DFT results

We ran r2SCAN on the K$_{2}$CuSbSe$_{4}$(301) surface (I$\bar{4}$, #82) (remark: may be polar) and found that its surface energy is 0.27 J/m².
We ran r2SCAN on the CaBi$_{2}$O$_{5}$(021) surface (Pbca, #61) and found that its surface energy is 0.72 J/m².
When the (013) surface of Ce2TaC2 (Immm) is calculated with r2SCAN, the surface energy is 1.31 J/m².
We ran r2SCAN on the (30-1) surface of Al17P18H3 (Cm) and found that its surface energy is 0.86 J/m².
When the (0001) surface of CaPoO3 (R-3) is calculated with r2SCAN, the surface energy is 0.40 J/m².
When the Ni$_{2}$In$_{2}$O$_{7}$(211) surface (Fd$\bar{3}$m, #227) (no spin) is calculated with r2SCAN, the surface energy is 1.89 J/m².
We ran r²SCAN+rVV10 on the (110) surface of SnGeSe2 (Pmc21) and found that its surface energy is 0.37 J/m².
We ran PBEsol on the SrPd$_{2}$As$_{2}$(104) surface (I4/mmm, #139) and found that its surface energy is 0.77 J/m².
We ran r2SCAN on the Fe$_{8}$Ga(5$\bar{4}$$\bar{1}$3) surface (R$\bar{3}$, #148) and found that its surface energy is 2.47 J/m².
When the TiSi$_{11}$N$_{16}$(10$\bar{1}$) surface (Pm, #6) is calculated with r2SCAN, the surface energy is 2.37 J/m².
We ran PBEsol on the Ir$_{4}$BeB$_{3}$(001) surface (I4/mcm, #140) and found that its surface energy is 1.57 J/m².
We ran r2SCAN on the (10-11) surface of La7BiTi8Sb8O48 (P312) and found that its surface energy is 0.96 J/m².